{"compound": "tetragonal BiRbFr2H2F4", "space_group": "I4/mmm, no. 139", "method": "LAK", "remark": "doubtful: it includes the strain energy of another functional's geometry", "energy relative to the composition-weighted average of Fr2RbBiF6 and Fr2RbBiH6 in their Fm-3m forms [meV/atom]": 21.59}